[r2SCAN+U] rhombohedral YMo(BO₃)₂ (space group R3̄, No. 148): stabilization energy of the most stable spin configuration found, collinear or not, relative to the trial's own configuration = 0.0 meV per magnetic atom, energy gain of noncollinear order at fixed geometry = 0.0 meV per magnetic atom, energy gain of noncollinear order over the lowest collinear state = 0.0 meV per magnetic atom, stabilisation energy of non-coplanar magnetic order with respect to the lowest-energy planar or collinear order = 0.0 meV per magnetic atom, energy of the FM state above the lowest magnetic order (collinear or noncollinear) = 1 meV per magnetic atom, μ₀M (noncollinearity allowed) = 0.00 T
[r2SCAN+U] monoclinic Mn₅O₈ (space group C2/m, No. 12): stabilization energy of the most stable spin configuration found, collinear or not, relative to the trial's own configuration = 0.0 meV per magnetic atom, energy gain of noncollinear order at fixed geometry = 0.0 meV per magnetic atom, energy gain of noncollinear order over the lowest collinear state = 0.0 meV per magnetic atom, stabilisation energy of non-coplanar magnetic order with respect to the lowest-energy planar or collinear order = 0.0 meV per magnetic atom, energy of the FM state above the lowest magnetic order (collinear or noncollinear) = 1 meV per magnetic atom, μ₀M (noncollinearity allowed) = 0.00 T
[r²SCAN] KMnRhS3 (space group Cmcm): stabilization energy of the most stable spin configuration found, collinear or not, relative to the trial's own configuration = 0.0 meV per magnetic atom, energy gain of noncollinear order at fixed geometry = 0.0 meV per magnetic atom, energy gain of noncollinear order over the lowest collinear state = 0.0 meV per magnetic atom, stabilisation energy of non-coplanar magnetic order with respect to the lowest-energy planar or collinear order = 0.0 meV per magnetic atom, energy of the FM state above the lowest magnetic order (collinear or noncollinear) = 144 meV per magnetic atom, μ₀M (noncollinearity allowed) = 0.00 T
[r²SCAN] TlMnRhSe3 (space group P63mc): stabilization energy of the most stable spin configuration found, collinear or not, relative to the trial's own configuration = 19.5 meV per magnetic atom, energy gain of noncollinear order at fixed geometry = 16.7 meV per magnetic atom, angle between the closest noncollinear magnetic moments = 120 degrees, energy gain of noncollinear order over the lowest collinear state = 15.5 meV per magnetic atom, stabilisation energy of non-coplanar magnetic order with respect to the lowest-energy planar or collinear order = 0.0 meV per magnetic atom, energy of the FM state above the lowest magnetic order (collinear or noncollinear) = 151 meV per magnetic atom
[r²SCAN] tetragonal Sr₂Mn₅As₄F₂ (space group P4̄m2, No. 115): stabilization energy of the most stable spin configuration found, collinear or not, relative to the trial's own configuration = 3.9 meV per magnetic atom, energy gain of noncollinear order at fixed geometry = 3.5 meV per magnetic atom, angle between the closest noncollinear magnetic moments = 171 degrees, energy gain of noncollinear order over the lowest collinear state = 3.9 meV per magnetic atom, stabilisation energy of non-coplanar magnetic order with respect to the lowest-energy planar or collinear order = 0.0 meV per magnetic atom, energy of the FM state above the lowest magnetic order (collinear or noncollinear) = 435 meV per magnetic atom